First-principles data

r2SCAN shifted to the HSE06 gap run on Sr₃In₂O₅F₂ in I4/mmm, no. 139 finished: onset of direct absorption at 1 per μm = 4.57 eV, calculated onset above band gap = 1.35 eV, onset of direct absorption at 10 per μm = 5.02 eV, direct absorption at 589 nm = 0.00 per μm, efficiency of an ideal solar cell 0.5 μm thick by direct absorption = 0.0 %
r2SCAN+rVV10 shifted to the HSE06 gap run on C₅H₆O₂ in P2₁2₁2₁, no. 19 finished: onset of direct absorption at 1 per μm = 3.99 eV, calculated onset above band gap = 0.16 eV, onset of direct absorption at 10 per μm = 4.32 eV, direct absorption at 589 nm = 0.00 per μm, efficiency of an ideal solar cell 0.5 μm thick by direct absorption = 0.0 %
r2SCAN+rVV10 shifted to the HSE06 gap run on C₁₂H₈Cl₂N₄Pd in P2₁/c, no. 14 finished: onset of direct absorption at 1 per μm = 3.52 eV, calculated onset above band gap = 0.63 eV, onset of direct absorption at 10 per μm = 3.99 eV, direct absorption at 589 nm = 0.00 per μm, efficiency of an ideal solar cell 0.5 μm thick by direct absorption = 2.2 %
r2SCAN+rVV10 shifted to the HSE06 gap run on Mg3(PO4)2·22H2O in P-1 finished: onset of direct absorption at 1 per μm = 7.71 eV, calculated onset above band gap = 0.89 eV, onset of direct absorption at 10 per μm = 8.45 eV, direct absorption at 589 nm = 0.00 per μm, efficiency of an ideal solar cell 0.5 μm thick by direct absorption = 0.0 %
r2SCAN+U shifted to the HSE06 gap run on Li₅Mn₃Fe₂O₁₀ in P1̄, no. 2 finished: onset of direct absorption at 1 per μm = 2.92 eV, calculated onset above band gap = 0.00 eV, onset of direct absorption at 10 per μm = 3.01 eV, direct absorption at 589 nm = 0.00 per μm, efficiency of an ideal solar cell 0.5 μm thick by direct absorption = 5.5 %
r2SCAN+U shifted to the HSE06 gap run on Rb3Li2VF8 in P-3m1 finished: onset of direct absorption at 1 per μm = 5.79 eV, calculated onset above band gap = 2.14 eV, onset of direct absorption at 10 per μm = 7.69 eV, direct absorption at 589 nm = 0.00 per μm, efficiency of an ideal solar cell 0.5 μm thick by direct absorption = 0.1 %
r2SCAN shifted to the HSE06 gap run on LiCmO₂ in P2₁/c, no. 14 finished: onset of direct absorption at 1 per μm = 5.03 eV, calculated onset above band gap = 0.21 eV, onset of direct absorption at 10 per μm = 5.22 eV, direct absorption at 589 nm = 0.00 per μm, efficiency of an ideal solar cell 0.5 μm thick by direct absorption = 0.0 %
r2SCAN shifted to the HSE06 gap run on Sr3W2O9 in R-3c finished: onset of direct absorption at 1 per μm = 5.18 eV, calculated onset above band gap = 0.24 eV, onset of direct absorption at 10 per μm = 5.43 eV, direct absorption at 589 nm = 0.00 per μm, efficiency of an ideal solar cell 0.5 μm thick by direct absorption = 0.0 %
r2SCAN shifted to the HSE06 gap run on Cs4CdF6 in R-3c finished: onset of direct absorption at 1 per μm = 7.16 eV, calculated onset above band gap = 0.43 eV, onset of direct absorption at 10 per μm = 7.98 eV, direct absorption at 589 nm = 0.00 per μm, efficiency of an ideal solar cell 0.5 μm thick by direct absorption = 0.0 %
r2SCAN+rVV10 shifted to the HSE06 gap run on Tl2HfI4Br2 in C2/m finished: onset of direct absorption at 1 per μm = 3.21 eV, calculated onset above band gap = 0.26 eV, onset of direct absorption at 10 per μm = 3.42 eV, direct absorption at 589 nm = 0.00 per μm, efficiency of an ideal solar cell 0.5 μm thick by direct absorption = 3.1 %
r2SCAN shifted to the HSE06 gap run on Na₃B₆O₁₀Br in Pnma, no. 62 finished: onset of direct absorption at 1 per μm = 6.26 eV, calculated onset above band gap = 0.10 eV, onset of direct absorption at 10 per μm = 7.27 eV, direct absorption at 589 nm = 0.00 per μm, efficiency of an ideal solar cell 0.5 μm thick by direct absorption = 0.0 %
r2SCAN shifted to the HSE06 gap run on K₃TiF₈ in Cmcm, no. 63 finished: onset of direct absorption at 1 per μm = 5.18 eV, calculated onset above band gap = 0.80 eV, onset of direct absorption at 10 per μm = 5.53 eV, direct absorption at 589 nm = 0.00 per μm, efficiency of an ideal solar cell 0.5 μm thick by direct absorption = 0.0 %
r2SCAN+rVV10 shifted to the HSE06 gap run on CsGdCdSe₃ in Cmcm, no. 63 finished: onset of direct absorption at 1 per μm = 3.25 eV, calculated onset above band gap = 0.14 eV, onset of direct absorption at 10 per μm = 3.45 eV, direct absorption at 589 nm = 0.00 per μm, efficiency of an ideal solar cell 0.5 μm thick by direct absorption = 2.6 %
r2SCAN+U shifted to the HSE06 gap run on NaCrSi₂O₆ in C2/c, no. 15 finished: onset of direct absorption at 1 per μm = 5.00 eV, calculated onset above band gap = 0.16 eV, onset of direct absorption at 10 per μm = 6.70 eV, direct absorption at 589 nm = 0.00 per μm, efficiency of an ideal solar cell 0.5 μm thick by direct absorption = 0.0 %
r2SCAN shifted to the HSE06 gap run on NaSm₃Ti₂Sb₂O₁₄ in C2/m, no. 12 (remark: 4f levels left out) finished: onset of direct absorption at 1 per μm = 4.48 eV, calculated onset above band gap = 0.43 eV, onset of direct absorption at 10 per μm = 4.95 eV, direct absorption at 589 nm = 0.00 per μm, efficiency of an ideal solar cell 0.5 μm thick by direct absorption = 0.0 %
r2SCAN+U+rVV10 shifted to the HSE06 gap run on Na₂Mn₃Br₈ in R3̄m, no. 166 finished: onset of direct absorption at 1 per μm = 5.00 eV, calculated onset above band gap = 0.59 eV, onset of direct absorption at 10 per μm = 5.59 eV, direct absorption at 589 nm = 0.00 per μm, efficiency of an ideal solar cell 0.5 μm thick by direct absorption = 0.0 %